Calculated properties

[HSE06 + SOC] TaSe3 (P21/m): carrier concentration n = p in the undoped material at 300 K = 4.5e+19 per cm³, carrier concentration n = p in the undoped material at 600 K = 1.1e+20 per cm³, carrier concentration n = p in the undoped material at 900 K = 1.8e+20 per cm³
[r2SCAN + SOC] weberite-type Ag2Te2O7 (remark: The undoped crystal's own electrons and holes change the coefficient by 10 μV/K or more up to 10²¹ per cm³ at 300 K, up to 10²¹ at 600 K and up to 10²¹ at 900 K, and the second set's often at heavier doping and lower temperature too. Those values, of which some even have their sign reversed, hang on the overlap, and on giving electrons and holes the same relaxation time. r2SCAN can close a real gap. HSE06 gives these bands a gap of 0.65 eV; The holes are so heavy that they may hop rather than move in bands, which the calculation assumes): carrier concentration n = p in the undoped material at 300 K = 1.3e+20 per cm³, carrier concentration n = p in the undoped material at 600 K = 2.6e+20 per cm³, carrier concentration n = p in the undoped material at 900 K = 4e+20 per cm³
[HSE06 + SOC] 4H-Ge (P63/mmc): carrier concentration n = p in the undoped material at 300 K = 1e+14 per cm³, carrier concentration n = p in the undoped material at 600 K = 7.1e+16 per cm³, carrier concentration n = p in the undoped material at 900 K = 1e+18 per cm³
[r2SCAN + SOC] Cs2U2O7 (C2/m) (remark: The undoped crystal's own electrons and holes change the coefficient by 10 μV/K or more up to 10¹⁸ per cm³ at 900 K, and the second set's often at heavier doping and lower temperature too. Those values hang on the gap, and on giving electrons and holes the same relaxation time. r2SCAN usually makes a gap too narrow. HSE06 gives these bands a gap of 2.96 eV): carrier concentration n = p in the undoped material at 900 K = 9.7e+16 per cm³
[DFT-HSE06] PrAgSn (P63mc): carrier concentration n = p in the undoped material at 300 K = 2.4e+20 per cm³, carrier concentration n = p in the undoped material at 600 K = 2.7e+20 per cm³, carrier concentration n = p in the undoped material at 900 K = 3.1e+20 per cm³
[r2SCAN + SOC] hexagonal Na3Bi (P63/mmc) (remark: The undoped crystal's own electrons and holes change the coefficient by 10 μV/K or more up to 10¹⁹ per cm³ at 300 K, up to 10²⁰ at 600 K and up to 10²⁰ at 900 K, and the second set's often at heavier doping and lower temperature too. Those values, of which some even have their sign reversed, hang on the gap, and on giving electrons and holes the same relaxation time. r2SCAN can close a real gap. HSE06 gives these bands a gap of 0.02 eV): carrier concentration n = p in the undoped material at 300 K = 1.3e+18 per cm³, carrier concentration n = p in the undoped material at 600 K = 5.1e+18 per cm³, carrier concentration n = p in the undoped material at 900 K = 1.2e+19 per cm³
[HSE06 + SOC] AgScSeS (R3m): carrier concentration n = p in the undoped material at 900 K = 1.4e+15 per cm³
[r2SCAN + SOC] MoZn7 (Fm-3m) (remark: The undoped crystal's own electrons and holes change the coefficient by 10 μV/K or more up to 10²¹ per cm³ at 300 K, up to 10²¹ at 600 K and up to 10²¹ at 900 K, and the second set's often at heavier doping and lower temperature too. Those values hang on the overlap, and on giving electrons and holes the same relaxation time. HSE06 gives these bands no gap): carrier concentration n = p in the undoped material at 300 K = 3.9e+21 per cm³, carrier concentration n = p in the undoped material at 600 K = 3.8e+21 per cm³, carrier concentration n = p in the undoped material at 900 K = 3.9e+21 per cm³